| Formula | System | Theory | Remark | Result |
|---|---|---|---|---|
| homogeneous gas reaction Al(C<sub>2</sub>H<sub>5</sub>)<sub>3</sub> + O → Al(C<sub>2</sub>H<sub>4</sub>)(C<sub>2</sub>H<sub>5</sub>)<sub>2</sub> + OH (abstraction by O) | - | r²SCAN-D4//ωB97X-D3(BJ) | the same calculation in ωB97M-V missed its lab check on activation energies; the saddle lies below the separated products | activation enthalpy at 298 K relative to the separated reactants on the triplet surface -215.1 kJ/mol |
| gas-phase abstraction step [Ir(EtCp)(CO)2] + NH<sub>2</sub> → [Ir(cyclo[C(CHCH<sub>3</sub>)CHCHCHCH])(CO)<sub>2</sub>] + NH<sub>3</sub> | - | PBE0-D3(BJ)//ωB97X-D3(BJ) | the same calculation in ωB97M-V missed its lab check on activation energies | H(TS) − H(separated reactants) at 298 K on the doublet (S = 1/2) surface 1.9 kJ/mol |
| gas-phase oxidative addition WCp2 + SiH2Cl2 → W(SiH2Cl)Cp2Cl | - | PW6B95-D3(BJ)//ωB97X-D3(BJ) | the same calculation in ωB97M-V missed its lab check on activation energies; strong spin-orbit coupling is left out | activation enthalpy at 298 K relative to the separated reactants on the triplet surface -11.4 kJ/mol |
| VCl<sub>4</sub> + CH<sub>3</sub>OH → V(CH<sub>3</sub>O)Cl<sub>3</sub> + HCl (gas-phase protonolysis) | - | PW6B95-D3(BJ)//ωB97X-D3(BJ) | the same calculation in ωB97M-V missed its lab check on activation energies | H(TS) − H(separated reactants) at 298 K on the doublet (S = 1/2) surface 17.2 kJ/mol |
| WH<sub>2</sub>(CH<sub>3</sub>)<sub>4</sub> + H<sub>2</sub> → WH<sub>3</sub>(CH<sub>3</sub>)<sub>3</sub> + CH<sub>4</sub> (gas-phase protonolysis) | - | PW6B95-D3(BJ)//ωB97X-D3(BJ) | the same calculation in ωB97M-V missed its lab check on activation energies | enthalpy of activation at 298 K (singlet pathway, from separated reactants) 52.7 kJ/mol |
| gas-phase reaction RuOF<sub>4</sub> + CH<sub>3</sub>CH(CH<sub>3</sub>)OH → RuO(CH<sub>3</sub>CH(CH<sub>3</sub>)O)F<sub>3</sub> + HF | - | r²SCAN-D4//ωB97X-D3(BJ) | the same calculation in ωB97M-V missed its lab check on activation energies | enthalpy of activation at 298 K (singlet pathway, from separated reactants) -35.0 kJ/mol |
| the gas-phase oxygen transfer NbCp(CO)3 + N2O → NbOCp(CO)3 + N2 | - | r²SCAN-D4//ωB97X-D3(BJ) | the same calculation in ωB97M-V missed its lab check on activation energies; a far lower saddle may exist | enthalpy of activation at 298 K (singlet pathway, from separated reactants) -19.1 kJ/mol |
| the gas-phase reaction MoO2Br2 + Si(OH)3(Si(OH)3) → MoO2(Si(OH)3)Br + SiBr(OH)3 | second reactant: a molecular model of an oxygen vacancy, which is an Si-Si bond; surface modeled: silica | ωB97M-V//ωB97X-D3(BJ) (ωB97X-V for some structures) | not checked against measurements; another of the model's groups binds in the highest saddle, which may lie too low; a far lower saddle may exist | enthalpy of activation at 298 K (singlet pathway, from separated reactants) 78.8 kJ/mol |
| gas-phase ligand-exchange reaction NbF<sub>5</sub> + BBr<sub>3</sub> → NbBrF<sub>4</sub> + BBr<sub>2</sub>F | - | CCSD(T)//ωB97X-D3(BJ) | not checked against measurements; its basis overbinds saddles with such heavy atoms, so the barrier is probably too low | enthalpy of activation at 298 K (singlet pathway, from separated reactants) -6.6 kJ/mol |
| gas-phase abstraction Ru(Me-amd)2(CO)2 + OH → Ru(CH3NC(CH2)NCH3)(Me-amd)(CO)2 + H2O | Me-amd: N,N'-dimethylacetamidinate | PBE0-D3(BJ)//ωB97X-D3(BJ) | the same calculation in ωB97M-V missed its lab check on activation energies | H(TS) − H(separated reactants) at 298 K on the doublet (S = 1/2) surface -18.2 kJ/mol |
| Ta(CH<sub>3</sub>O)<sub>3</sub>(OH)<sub>2</sub> + H<sub>2</sub>O → Ta(CH<sub>3</sub>O)<sub>2</sub>(OH)<sub>3</sub> + CH<sub>3</sub>OH (gas-phase protonolysis) | - | PW6B95-D3(BJ)//ωB97X-D3(BJ) | the same calculation in ωB97M-V missed its lab check on activation energies; the saddle lies below the separated products | enthalpy of activation at 298 K (singlet pathway, from separated reactants) -9.6 kJ/mol |
| Mo(NH<sub>2</sub>)<sub>2</sub>F<sub>4</sub> + NH<sub>3</sub> → Mo(NH<sub>2</sub>)<sub>3</sub>F<sub>3</sub> + HF (gas-phase protonolysis) | - | ωB97M-V//ωB97X-D3(BJ) | this method missed its lab check on activation energies | enthalpy of activation at 298 K (singlet pathway, from separated reactants) 47.9 kJ/mol |